## zeta-FeZn13
vdW-DF-cx results
density of states within about 0.4 eV of the Fermi energy: 0.285 states/eV per atom